Simulation summary

With LAK on r²SCAN geometries, we obtain for AlP (F-43m) with Ge on 3.12% of the Al sites (7.6×10²⁰ cm⁻³) (periodic array of neutral dopants, at the undoped r2SCAN lattice, no spin-orbit coupling) (remark: not checked against measurements; dopant states pin the Fermi level, so the carrier count is an estimate) a share of the conduction band edge on Ge of 3.8 % and a spin splitting of the conduction band edge (minority minus majority) of 0.019 eV.